Within DFT-PBEsol, the band of the skeletal bend at Hf bonded to seven O (mixed with the symmetric Hf-O stretch of OH bonded to two Hf; skeletal bend at Hf bonded to two Cl and four O; 2 modes per cell) at the reacting site after the step O-HfCl3* + H2O → O-HfCl2(OH)* + HCl (earlier: HfCl4 binds at O-H and loses Cl as HCl) on hydroxylated monoclinic HfO2(-111), with 2.3 terminal OH and 2.3 bridging OH per nm² (1.3 nm² cell) (remark: not checked against measurements; the product may have lower forms; less sure, as it couples to atoms that were held) is found to have a surface-normal component of the infrared intensity per cell of 12 km/mol.
Se-site O (OSe) in 2H-tungsten diselenide (P63/mmc) (2H polytype, at the measured lattice, charge 0, atom: Se with 3 W at 2.52 to 2.53 Å, 4.2 Å from the defect) was studied in PBEsol ΔSCF on r2SCAN geometries (remark: such values missed their lab check, which had only other elements), where its change in selenium 3d binding energy from its perfect-crystal value equals 0.06 eV.